{"formula": "dangling bond on twofold Al-coordinated O with H added near the interface between amorphous Al2O3 and a MoS2 monolayer", "case": "1.3 Å into the a-Al2O3 from interface 1", "xc": "r2SCAN+rVV10", "remark": "one site in one model; the defect moves or rebonds away from this site; includes a wider rearrangement of the stack; its depth differs with its charge; a lower structure may be missing; not checked against measurements", "binding energy (positive if bound) relative to interstitial H 6.5 Å into the amorphous Al2O3 (Fermi level at the VBM of monolayer MoS2) [eV]": 0.58}